First-principles data

α-cristobalite SiO2 cut along the (101) plane and hydroxylated to 4.9 Q³ Si–OH groups per nm², etch step (*O)2SiCl2 + HCl(g) → (*O)SiCl3 + *OH (HCl breaking the Si-O back bond; once the site has reacted with 1 HCl), computational cell spanning 1.63 nm² in the surface plane by transition-state theory on HSE06-D3(BJ)//r2SCAN+rVV10 with a ωB97M-V cluster correction (remark: r2SCAN+rVV10 missed its lab check on barriers) → log10 of the reaction rate per free site in s⁻¹ from the gas phase at 1 Torr and 25 °C -24.1, log10 of the reaction rate per free site in s⁻¹ from the gas phase at 1 Torr and 250 °C -12.9, log10 of the reaction rate per free site in s⁻¹ from the gas phase at 1 Torr and 600 °C -6.9, log10 of the rate constant in s⁻¹ for passage from the adsorbed state through the TS at 25 °C -20.6, log10 of the rate constant in s⁻¹ for passage from the adsorbed state through the TS at 250 °C -6.6, log10 of the rate constant in s⁻¹ for passage from the adsorbed state through the TS at 600 °C 0.8